formula	symmetry	functional	result
C₁₇H₁₁N₃O₃	P2₁, #4	r2SCAN+rVV10	mean Bader basin volume (C) 9.4 Å³; mean Bader basin volume (H) 5.6 Å³; mean Bader basin volume (O) 16.4 Å³; mean Bader basin volume (N) 14.2 Å³
W₇Co₆	R3̄m, #166	r2SCAN	mean Bader basin volume (W) 14.8 Å³; mean Bader basin volume (Co) 10.9 Å³
K2Pu2SnS6	C2/m	r2SCAN+rVV10	mean Bader basin volume (K) 22.1 Å³; mean Bader basin volume (Pu) 20.6 Å³; mean Bader basin volume (Sn) 15.3 Å³; mean Bader basin volume (S) 33.0 Å³
Sr2CuO2Cl2	I4/mmm	r2SCAN+U	mean Bader basin volume (Sr) 16.6 Å³; mean Bader basin volume (Cu) 9.8 Å³; mean Bader basin volume (O) 12.6 Å³; mean Bader basin volume (Cl) 27.8 Å³
Li₃ErSb₂	P3̄m1, #164	r2SCAN	mean Bader basin volume (Li) 3.8 Å³; mean Bader basin volume (Er) 17.9 Å³; mean Bader basin volume (Sb) 48.2 Å³
ZrRhBi	F4̄3m, #216	r2SCAN	mean Bader basin volume (Zr) 15.6 Å³; mean Bader basin volume (Rh) 22.6 Å³; mean Bader basin volume (Bi) 27.6 Å³
La₆SnS₅	C2/m, #12	r2SCAN+rVV10	mean Bader basin volume (La) 23.1 Å³; mean Bader basin volume (Sn) 40.0 Å³; mean Bader basin volume (S) 28.9 Å³
Cs4K3NaF8	R-3m	r2SCAN	mean Bader basin volume (Cs) 33.3 Å³; mean Bader basin volume (K) 19.8 Å³; mean Bader basin volume (Na) 10.2 Å³; mean Bader basin volume (F) 18.4 Å³